{"compound": "Ir2Si", "space_group": "Fm-3m, no. 225", "method": "DFT-r2SCAN", "DOS within ~0.2 eV of EF [states/eV per atom]": 0.796, "average vF [10⁵ m/s]": 6.666}
{"compound": "CoNiCu3", "space_group": "I4mm, no. 107", "method": "DFT (LDA)", "remark": "doubtful: it includes the strain energy of another functional's geometry", "E_f [eV/atom]": 0.13}
{"compound": "CaIn2Te2S2", "space_group": "C2, no. 5", "method": "GAM", "hole effective mass mh* harmonically averaged over directions [m0]": 1.325}
{"compound": "RuIr3", "space_group": "P-6m2, no. 187", "method": "DFT-r2SCAN", "DOS within ~0.4 eV of EF [states/eV per atom]": 0.993}
{"compound": "LaFeO3", "space_group": "R-3c, no. 167", "system": "(11-20) surface plane, 10.9 Å thick layer", "method": "DFT-PBEsol", "magnetic moment per atom [μ_B/atom]": 0.65}
{"compound": "W4Mn5Cr3Ge2Si2", "space_group": "Fmm2, no. 42", "method": "MACE-MPA-0 (machine-learned potential)", "bulk modulus K [GPa]": 175}
{"compound": "Sc2VC2", "space_group": "C2/c", "system": "(010) surface, 9.7 Å film", "method": "MACE-MPA-0 (machine-learned potential)", "surface energy γ [J m-2]": 1.74}
{"compound": "Zr2VN2", "space_group": "C2/m, no. 12", "system": "(110) surface plane, 16.4 Å thick layer", "method": "DFT-HSE06", "workfunction [eV]": 2.77}